Simulation summary

We ran HSE06 on the (110) surface of CoPtNi2 (space group P4mm) (5.5 Å film) (remark: doubtful: it includes the strain energy of another functional's geometry) and found that its surface energy per unit area is 1.7 J/m^2.
We ran HSE06 on a neutral lithium vacancy in AcLi₂NaP₂ (space group P3̄m1) (vs. pure elements, 54 atoms/cell) (remark: doubtful: it includes the strain energy of another functional's geometry) and found that its energy of formation is 2.2 eV.
We ran LDA on NbNiSn (space group F4̄3m) and found that its mean density of states in a window of roughly ±0.2 eV centred on EF is 1.236 states/eV per atom and its ⟨vF⟩ is 2.335 10⁵ m/s.
When the (010) surface of Ge₂HfO₈Sn (space group Cmmm) (9.9 Å thin film) is calculated with HISS+SOC, the CBM depth below vacuum is 4.7 eV.
When the (101̄0) surface of Rh₂Ta₃V₃ (space group R32) (10.0 Å thin film) is calculated with PBEsol, the surface energy per unit area is 3.1 J/m^2.
When Hf substituting for Sc in Mg2ScBiO6 (space group R3) (1 in 7) is calculated with r2SCAN+D3(BJ)-ATM, the substitution energy E_sub is -0.2 eV.
When a neutral sulfur vacancy (site 3 of 4) in Hf₂S₈TaZr (space group P2/m) (supercell size: 24 atoms) is calculated with rVV10, the mean density of states in a window of roughly ±0.4 eV centred on EF is 0.487 states/eV per atom.
We ran GAM on Sc₂Sn (space group P4/nmm) and found that its mean density of states in a window of roughly ±0.4 eV centred on EF is 1.031 states/eV per atom.
We ran r2SCAN on tin-site gold (3-fold site) in tritin tetroxide (space group P2₁/c) (1 in every 12 substituted) (remark: doubtful: it includes the strain energy of another functional's geometry) and found that its substitution energy E_sub is 4.3 eV.
When a neutral platinum vacancy in BaIn₃Pt (space group P4/nmm) (supercell size: 30 atoms) is calculated with r2SCAN, the average outward displacement of the defect's nearest neighbors is -0.007 angstrom and the maximum host-atom displacement is 0.097 angstrom.
When the (110) surface of NbPd₃Zr₄ (space group P4/mmm) (12.0 Å thin film) is calculated with LDA, the E_vac − EF is 3.6 eV.
We ran HSE06 on Cl₆LaNa₃ (space group R3̄) and found that its mean atomic volume is 29 Å³ per atom.
We ran r2SCAN on CrPd5Au6 (space group Immm) (remark: not the ground state) and found that its mean atomic volume is 16 Å³ per atom.
When Au₃Ca₂Y₂ (space group R3̄m) is calculated with PBEsol, the mean density of states in a window of roughly ±0.2 eV centred on EF is 0.703 states/eV per atom.
When the (112̄0) surface of hexagonal close-packed tin (11.8 Å thin film) is calculated with vdW-DF2 (remark: doubtful), the mean density of states in a window of roughly ±0.2 eV centred on EF is 0.627 states/eV per atom.
We ran rMS-RPBEl on the (001) surface of diiron phosphide (space group Pnma) (12.9 Å thin film) and found that its mean density of states in a window of roughly ±0.2 eV centred on EF is 0.637 states/eV per atom, its spin polarization around the Fermi energy is -1.61 % and its largest local magnetic moment (spin contribution) is 2.524 μB.